At the PBEsol on HSE06 geometries level, In on Si's site next to Sn on Si's site in diamond cubic Si (space group Fd-3m) (charge 0, spin 1/2, about C3v symmetry, nucleus: Si with 4 Si at 2.34 to 2.36 Å, 6.14 Å from the atom with the most spin, mean of 3 alike) shows a N↑ − N↓ in the atom's Voronoi cell of 0.025 electrons.